formula, symmetry, functional, remark, energy of mixing from GeO2 and TiO2 in the P42/mnm structure [meV/atom]
orthorhombic TiGe3O8, Immm, LAK, doubtful: it includes the strain energy of another functional's geometry, 24.80